First-principles data

| formula | space group | case | method | result |
|---|---|---|---|---|
| TlPdZrLi | P-43m, #215 | - | WC | theoretical energy band gap 0.00 eV |
| Ti4CoCu8Al3 | P4/mmm | - | r2SCAN+rVV10 | magnetization M 0.32 Bohr magnetons per atom |
| MoMgF6 | P-31c, #163 | - | hybrid DFT (HSE06) | theoretical energy band gap 2.22 eV |
| Zr2TiS2Se4 | P3m1, #156 | at p = 0.5 GPa | r2SCAN+rVV10 | elastic stiffness c33 46.23 GPa; elastic stiffness c44 13.55 GPa; polycrystalline Poisson's ratio ν (Hill average) 0.227 |
| NbHf3CN2 | Imm2, #44 | - | DFT (r2SCAN) | atomic volume 13.1 Å³/atom |
| Cd3BeSe4 | R3m | - | DFT (PBEsol) | Debye temperature (elastic) 201.1 K |
| CsCN (cesium cyanide) | Pmmn, #59 | - | hybrid DFT (HSE06) | atomic volume 31.9 Å³/atom |
| ordered Cd0.5Zn0.5S0.25Se0.75 | P3m1, #156 | - | DFT (PBEsol) | atomic volume 24.4 Å³/atom |